DFT results

| compound | space group | functional | MLIP-predicted lowest ω_opt(Γ) (< 0 if imaginary) [cm-1] | highest Γ-point phonon frequency without LO-TO splitting (machine-learning potential) [cm-1] | minimum phonon frequency over cell-doubling q-points with a machine-learned interatomic potential (negative values denote imaginary frequencies) [cm-1] | wavenumber of the largest imaginary mode from a machine-learned force field (written as negative, 0 if absent) [cm-1] | MLIP maximum phonon frequency [cm-1] | average phonon frequency from a machine-learning interatomic potential [cm-1] |
|---|---|---|---|---|---|---|---|---|
| S4Sb3 | C2/m | PET-MAD, harmonic, on a structure that the potential relaxed and DFT didn't | 9 | 350 | 5 | 0 | 350 | 161 |